1. Ni diffusion along the Σ5 (310)[001] symmetric tilt grain boundary in fcc Ag: r2SCAN (remark: this method missed its lab check) segregation energy referenced to the solute's lowest-energy site in bulk Ag (negative values favor segregation) -0.31 eV